DFT results

| Crystal | Space group | System | Theory | Result |
|---|---|---|---|---|
| K2SI3Br3 | Fmm2 | +1.6% biaxial strain in the (001) plane | rMS-RPBEl | average electron effective mass 0.34 m0 |
| Mn6NiBi2 | P-62m, hexagonal | - | PBEsol | near-Fermi-level density of states (DOS, window half-width ≈ 0.2 eV) 0.603 states/eV per atom; maximum local spin moment 3.283 μ_B |
| Nb2ZnAl3 | R-3m | - | MACE-MPA-0 (machine-learned potential) | elastic tensor component C44 80.26 GPa; polycrystalline Poisson's ratio ν (Hill average) 0.268; longitudinal sound velocity vl (polycrystalline) 6.818 km s⁻¹; vt (polycrystal) 3.838 km s⁻¹; ΘD (elastic) 506.9 K |
| CsNaInBi | R3m | - | PET-OMat-S (machine-learned potential) | E_f -0.26 eV/atom |